We ran HSE06 on Ca-site vanadium in scheelite calcium tungstate (1 of 8 replaced) and found that its lattice constant a is 5.235 Å, its lattice constant c is 11.41 Å, its mean distance from the doped site to its 8 nearest neighbours is 2.451 Å and its change in volume per atom is -1.006 %.

We ran r²SCAN on Se substituting for Ag in Ag2O3 (Fdd2) (12.5% Se) and found that its lattice constant a is 10.54 Å, its lattice constant b is 12.98 Å, its lattice constant c is 3.745 Å, its mean distance from the doped site to its 4 nearest neighbours is 1.882 Å and its change in volume per atom is 2.012 %.

We ran r²SCAN on Sc-site Hf (site 1 of 3) in Sc3ZrGe2C2 (No. 156) (1 of 12 replaced) and found that its lattice constant a is 3.331 Å, its lattice constant c is 13.78 Å, its mean distance from the doped site to its 3 nearest neighbours is 2.243 Å and its change in volume per atom is -0.308 %.

When Al-site Si (site 1 of 2) in ordered Sc0.375In0.25Al0.375N (No. 10) (1 of 6 replaced) is calculated with r²SCAN, the lattice constant a is 5.356 Å, the lattice constant b is 6.222 Å, the lattice constant c is 5.332 Å, the mean distance from the doped site to its 6 nearest neighbours is 2.003 Å and the change in volume per atom is -0.636 %.

We ran r²SCAN on S-site Br in WC-type hafnium monosulfide (No. 187) (1 of 18 replaced) and found that its lattice constant a is 3.401 Å, its lattice constant c is 3.446 Å, its mean distance from the doped site to its 6 nearest neighbours is 2.688 Å and its change in volume per atom is 0.786 %.

When Ga8NP7 (No. 146) is calculated with r²SCAN, the lattice constant a is 9.238 Å and the lattice constant c is 11.40 Å.

When Ag-site Na in CuAl2-type AgIn2 (with 12.5% sodium) is calculated with PBEsol, the lattice constant a is 6.884 Å, the lattice constant c is 5.617 Å, the mean distance from the doped site to its 10 nearest neighbours is 2.990 Å and the change in volume per atom is 1.959 %.

We ran r²SCAN on TiPd5Si (No. 123) and found that its lattice constant a is 3.927 Å and its lattice constant c is 6.779 Å.

When Al-site Ge (next to 1 As and 3 P) in Ga3Al3P5As (No. 3) (1 of 6 replaced) is calculated with r²SCAN, the lattice constant a is 5.540 Å, the lattice constant b is 5.526 Å, the lattice constant c is 8.633 Å, the mean distance from the doped site to its 4 nearest neighbours is 2.420 Å and the change in volume per atom is 0.308 %.

When Mg2SeI2 (R-3m) is calculated with HSE06+D3, the lattice constant a is 4.003 Å, the lattice constant c is 30.76 Å, the density is 4.451 g/cm³, the mean distance to the nearest neighbour is 2.815 Å and the mean spacing of the layers is 10.25 Å.

When Ga-site Al in LaZn5Ga2 (No. 71) (1 of 8 replaced) is calculated with r²SCAN, the lattice constant a is 4.103 Å, the lattice constant b is 7.098 Å, the lattice constant c is 9.811 Å, the mean distance from the doped site to its 7 nearest neighbours is 2.599 Å and the change in volume per atom is 0.204 %.

When Zn-site In (9-fold site) in Pt2Zn3Ge2 (No. 194) (1 of 18 replaced) is calculated with r²SCAN, the lattice constant a is 4.231 Å, the lattice constant c is 15.13 Å, the mean distance from the doped site to its 9 nearest neighbours is 2.803 Å and the change in volume per atom is 1.339 %.